Calculated properties

With a collision-limit estimate on PBE0-D3(BJ), we obtain for the gas-phase reaction [In(NH2)]2 → 2 In(NH2) (remark: not checked against measurements) an upper bound on log10(k∞/s⁻¹) at 200 °C of 4.9, an upper bound on log10(k∞/s⁻¹) at 300 °C of 7.2 and an upper bound on log10(k∞/s⁻¹) at 400 °C of 8.7. With PBE0-D3(BJ)//ωB97X-D3(BJ), we obtain for the gas-phase reaction HfCl4 + SiH3OSiOSiH3 → Hf(SiCl(OSiH3)2)Cl3 (second reactant: a molecular model of a twofold Si, which is a silylene; surface modeled: silica) (remark: not checked against measurements) an enthalpy of the singlet transition state for step 2 of 2 relative to the separated reactants at 298 K of -53.7 kJ mol⁻¹. With harmonic transition-state theory on rev-vdW-DF2, we obtain for the reaction Ru(C6H6)(chd)* → Ru(C6H6)* + chd* on Ru(0001) precovered with 5.0 O per nm² (1.59 nm² cell, chd: 1,3-cyclohexadiene) (remark: this method missed its lab check on clean surfaces' barriers; the path may rise further; only an estimate, as no saddle converged; may be too fast, as any rise to the separated fragments isn't counted) a log10 of the forward rate constant in s⁻¹ at 200 °C of 1.0, a log10 of the forward rate constant in s⁻¹ at 300 °C of 2.9 and a log10 of the forward rate constant in s⁻¹ at 400 °C of 4.3. With DFT (r2SCAN), we obtain for Si on Hf's site next to Si on Hf's site in monoclinic HfO2 (P21/c) (charge 0, atom: Si with 4 O at 1.65 to 1.72 Å, part of the defect) a ground-state q_Bader(Si) of 3.16 e. With PBEsol ΔSCF on r2SCAN+rVV10 geometries, we obtain for a surface O atom (bonded to H and Al, and to In of the adsorbate; 0.1 Å below the adsorbate-free surface's top heavy atom) beside reacted InMe3 (split into C2H6In (on O) and CH3 (on Al)) on amorphous Al2O3 with 7.2 OH per nm² (coverage 0.90 per nm²) (remark: its lab check passed, but had no case like this; one small patch, and a learned potential made the glass; the surface is metastable, as it has a lower form; other products may be lower) an O 1s core ionization energy (relative to the vacuum level of the surface with no adsorbate, calibrated using one experimental peak) of 537.38 eV and a binding energy offset of the oxygen 1s photoemission peak from the substrate's own peak of 1.34 eV. Calculations on tricarbonyl(cycloheptatriene)molybdenum adsorbed on clean molybdenum (110) surface (1.12 nm² periodic slab model) with RPBE//r2SCAN+rVV10 (remark: not checked against measurements; the adsorbed molecule has a nearly broken bond) yield a ΔE_ads for the molecularly adsorbed state (negative = stable) of -2.30 eV. With ωB97X-D3(BJ), we obtain for gaseous GeHFCl2⁺ (doublet, cation of: dichlorofluorogermane) a spin population (Hirshfeld) of the fluorine atom of 0.00 and a per-atom Cl Hirshfeld spin population of 0.50. With PBE0-D3(BJ)//ωB97X-D3(BJ), we obtain for the gas-phase dissociative ionization e⁻ + Ti(NH2)(NMe2) → Ti(NH2)⁺ + NMe2 + 2 e⁻ (remark: not checked against measurements; a structure keeps a stray imaginary mode) a thermochemical threshold at 0 K of 9.73 eV. Calculations on a substitutional vanadium dopant in cubic C (carbon) (Fd-3m) with G0W0@r2SCAN + r2SCAN relaxation energies (remark: less sure for a partly filled d or f shell; the host's gap may be too narrow; not converged with the cell's size; not checked against measurements) yield a (0/+) CTL above the VBM of 1.75 eV. Calculations on a neutral Mo atom interacting with a neutral I atom in vacuum (collision: head-on, energy: CM frame, electronic state: lowest found) with scalar-relativistic CCSD(T) (remark: not checked against measurements) yield a r_min(E = 1000 eV) of 0.711 angstrom and a r_min(E = 3000 eV) of 0.510 angstrom. Calculations on the gas-phase reaction CH3N(CH3)CH2CHNCH3 → HN(CH3)2 + CH2CHNCH2 with PBE0-D3(BJ) yield a transition-state imaginary frequency, given as a positive number of 1508 cm^-1, a C-H bond length in the transition state (breaking bond) of 1.51 angstrom, a C-N bond length in the transition state (breaking bond) of 1.514 angstrom and a d_TS(N-H), forming bond of 1.338 angstrom. Calculations on TaCl5 adsorbed on a full inhibitor layer of aniline (bound by aniline → C6H6N* + ½ H2; 5.4 per nm²) on clean copper (111) surface (supercell area 1.48 nm², p_gas = 10 Pa) with transition-state theory on optB88-vdW//r2SCAN+rVV10 (remark: not checked against measurements; with estimated vibrations) yield a log₁₀ of the equilibrium fractional surface coverage of the undissociated molecule at 400 °C, reactions excluded of -9.8. Calculations on the gas-phase dissociative electron attachment e⁻ + RuO2F → RuO2⁻ + F with CCSD(T)//ωB97X-D3(BJ) (remark: not checked against measurements; some of this molecule's thresholds have a large triples correction) yield a thermochemical threshold at 0 K of 1.86 eV. With r2SCAN+rVV10, we obtain for the etch step *Zn + *OH + HCl(g) → *Zn-Cl + H2O(g) (HCl turning OH into H2O) on hydroxylated wurtzite ZnO(0001), with 5.6 bridging OH per nm² (in-plane supercell area: 1.08 nm2) (remark: the polar slab has an unscreened field) a product-state length of the new Zn-Cl bond of 2.45 angstrom. Calculations on an O atom (bonded to 3 In; to 3 In and 1 Zn without the defect; 2.25 Å from the defect) at an O vacancy (charge +2; the missing O was bonded to 2 In, 1 Ga and 1 Zn; nearest metals Ga at 2.1 Å, In at 2.4 Å, Zn at 2.6 Å, In at 2.8 Å and Zn at 3.2 Å) in amorphous InGaZnO4 with LAK on r2SCAN geometries (remark: such values missed their lab check; a learned potential made the glass; includes a lasting rearrangement of the glass) yield a C_Q(¹⁷O) of 3.72 MHz. With scalar-relativistic r2SCAN, we obtain for a neutral Mg atom interacting with a neutral Tl atom in vacuum (lowest-energy state found, classical scattering from the repulsive branch, as a function of c.m. collision energy) (remark: not checked against measurements) a σ_m at 100 eV of 4.07 Å², a σ_m at 300 eV of 2.48 Å², a σ_m at 1000 eV of 1.26 Å² and a σ_m at 3000 eV of 0.630 Å².